Simulation summary

| Crystal | Symmetry | Method | Result |
|---|---|---|---|
| BaB2C2 | I4/mcm | r2SCAN+rVV10 | atomic volume 13.2 Å³ per atom |
| monoclinic Nb2Se5 | C2/m | r2SCAN+rVV10 | crystallographic density D_x 6.09 g/cm3; formation energy with respect to competing phases 65 meV per atom; atomisation energy per atom 4.69 eV atom⁻¹; electronic density of states at the Fermi level N(E_F) 0.20 per eV per atom |